Calculated properties

Within DFT (r2SCAN), a (010) slab of Ti2Nb3N5 in C2/m (4.3 Å film) (remark: doubtful) is found to have a density of states within about 0.2 eV of the Fermi level of 0.640 states/eV per atom.

Within OFR2, I_Se in Pd5Se2 in P-1 (1 in 8) (remark: doubtful: it includes the strain energy of another functional's geometry) is found to have a substitution energy of 1.03 eV.

A (001) slab of NiV2O6 in C2/c (5.3 Å film) was studied in hybrid DFT (HSE06), where its largest spin moment on one atom equals 1.721 μB.

Within r²SCAN+D4, SrZn2Al5 in Immm is found to have a density of states within about 0.2 eV of the Fermi level of 0.228 states/eV per atom.